DFT results

- MgF2 (100) grown on NaH (100): r2SCAN+rVV10 ideal work of separation 0.303 J/m2, minimum distance across the interface d_min 1.91 Å, interface dipole 0.935 eV